- Mg$_{4}$ZrNbFe$_{2}$Rh$_{8}$ [I4/mmm, #139]: PBEsol (remark: doubtful: the average over energy may be far from the value at the Fermi level itself, and can even change the other way) density of states within about 0.4 eV of the Fermi level 0.483 states/eV per atom, spin polarisation near the Fermi level -40.90 %
- Sr$_{2}$Co$_{2}$In [Immm, #71], without spin polarization: r2SCAN+rVV10 density of states within about 0.4 eV of the Fermi level 1.101 states/eV per atom, energy relative to the ferromagnetic start 384.5 meV per Co atom
- HgInGa$_{4}$S$_{8}$ [P-42m, #111], with the lattice vectors of HgInGa$_{4}$Se$_{8}$: LDA density of states within about 0.4 eV of the Fermi level 0.244 states/eV per atom
- Sc6Ru3Au2 [Immm]: r2SCAN+SOC density of states within about 0.4 eV of the Fermi level 0.478 states/eV per atom
- Bi$_{2}$Ge$_{3}$S$_{3}$Te$_{3}$ [R3m, #160]: r2SCAN+SOC density of states within about 0.4 eV of the Fermi level 0.253 states/eV per atom
- Pd8SbP2 [C2/m]: optPBE-vdW density of states within about 0.4 eV of the Fermi level 0.424 states/eV per atom
- MnFeCo4Ga2 [R-3m], R-3m order with 100% unlike pairs: r2SCAN+rVV10 density of states within about 0.4 eV of the Fermi level 0.641 states/eV per atom, spin polarisation near the Fermi level -20.69 %, largest spin moment on one atom 3.127 μB
- La2Lu2SiGeO [Cmmm]: r2SCAN+rVV10 density of states within about 0.4 eV of the Fermi level 0.680 states/eV per atom, energy relative to the I4mm order 0.229 meV/atom
- Au$_{4}$In$_{3}$Sn$_{3}$Sb$_{2}$ [R3m, #160]: optB88-vdW density of states within about 0.4 eV of the Fermi level 0.433 states/eV per atom
- Ti$_{2}$TaMoC$_{3}$ [P-1, #2], under biaxial strain of -0.5% in the (010) plane: HSE06 density of states within about 0.4 eV of the Fermi level 0.322 states/eV per atom, energy relative to the unstrained cell 0.932 meV/atom, mean in-plane stress, positive in tension -2.518 GPa
- ScTiPbN [P-3m1, #164], P-3m1 ordered phase, 0% dissimilar pairs: PBEsol density of states within about 0.4 eV of the Fermi level 0.486 states/eV per atom
- Co$_{6}$PtGe$_{4}$ [P3m1, #156]: r2SCAN density of states within about 0.4 eV of the Fermi level 0.659 states/eV per atom, spin polarisation near the Fermi level -39.74 %, largest spin moment on one atom 1.917 μB
- Sn$_{5}$Ge$_{10}$C [P3m1, #156]: SG4 density of states within about 0.4 eV of the Fermi level 0.188 states/eV per atom
- ordered NbSe$_{0.75}$S$_{1.25}$ [P3m1, #156]: r2SCAN+D3(BJ) density of states within about 0.4 eV of the Fermi level 0.530 states/eV per atom, energy relative to the Cm order with 58% unlike pairs 1.446 meV/atom
- Sr4In2Zn6Sn3Ge5 [Fmm2], -0.75% biaxial strain in the (001) plane: r2SCAN (remark: doubtful) density of states within about 0.4 eV of the Fermi level 0.168 states/eV per atom
- ordered Sn$_{0.5}$Ge$_{1.5}$Pb$_{5}$ [R3m, #160]: r2SCAN density of states within about 0.4 eV of the Fermi level 0.256 states/eV per atom
- SnSeTe [P-3m1, #164]: HSE06+D3(BJ) density of states within about 0.4 eV of the Fermi level 0.360 states/eV per atom
- FePd2 [Pnma]: PBEsol density of states within about 0.4 eV of the Fermi level 0.870 states/eV per atom, spin polarisation near the Fermi level -57.36 %, largest spin moment on one atom 3.096 μB
- Co$_{2}$AgCu [R-3m, #166], ↑↓↑↓ spin order: MS-B86bl density of states within about 0.4 eV of the Fermi level 0.761 states/eV per atom, largest spin moment on one atom 1.648 μB, energy relative to the parallel start 157.5 meV per Co atom
- V12As3P [Fm-3]: SG4 (remark: doubtful: the average over energy may be far from the value at the Fermi level itself, and can even change the other way) density of states within about 0.4 eV of the Fermi level 0.785 states/eV per atom
- NbWC$_{2}$ [Pmm2, #25]: r2SCAN density of states within about 0.4 eV of the Fermi level 0.494 states/eV per atom
- TiPt$_{3}$S$_{4}$Se$_{4}$ [P3m1, #156], at a pressure of 1 GPa: rMS-RPBEl density of states within about 0.4 eV of the Fermi level 0.246 states/eV per atom
- Cd2SnS3 [C2/m], Immm order: rev-vdW-DF2 density of states within about 0.4 eV of the Fermi level 0.125 states/eV per atom
- Ba$_{8}$InN$_{4}$ [R-3m, #166], with the lattice vectors of Sr$_{8}$InN$_{4}$: PBEsol (remark: doubtful: the average over energy may be far from the value at the Fermi level itself, and can even change the other way) density of states within about 0.4 eV of the Fermi level 0.569 states/eV per atom
- ordered InAs$_{0.375}$Sb$_{0.625}$ [C222, #21], [100] axis strained uniaxially by -2.4%: HSE06 density of states within about 0.4 eV of the Fermi level 0.366 states/eV per atom
- ReWCr$_{10}$ [P-1, #2], (001) biaxial strain, ε$_{∥}$ = +3%, ε$_{⊥}$ = 0: BEEF-vdW density of states within about 0.4 eV of the Fermi level 0.983 states/eV per atom
- LaPdPtGe2 [C2]: r2SCAN density of states within about 0.4 eV of the Fermi level 0.490 states/eV per atom
- Mo$_{3}$InO$_{9}$ [P6mm, #183], [0001] axis strained uniaxially by +1.2%: PBEsol density of states within about 0.4 eV of the Fermi level 0.320 states/eV per atom, spin polarisation near the Fermi level 13.00 %, largest spin moment on one atom 0.189 μB, energy relative to the unstrained cell 0.277 meV/atom, uniaxial stress, positive in tension 0.936 GPa
- Zr$_{3}$Pd$_{2}$Si$_{3}$ [Cmcm, #63], with the lattice vectors of Zr$_{3}$Co$_{2}$Si$_{3}$: r2SCAN density of states within about 0.4 eV of the Fermi level 0.367 states/eV per atom
- Pb$_{2}$Sn$_{3}$HgTe$_{6}$ [C2/m, #12]: TASK density of states within about 0.4 eV of the Fermi level 0.265 states/eV per atom
- Hf$_{3}$VS$_{8}$ [R-3m, #166]: TASK density of states within about 0.4 eV of the Fermi level 0.298 states/eV per atom, spin polarisation near the Fermi level 91.11 %, largest spin moment on one atom 1.402 μB
- Ag4IrNiAl6 [P4mm]: HSE06 density of states within about 0.4 eV of the Fermi level 0.247 states/eV per atom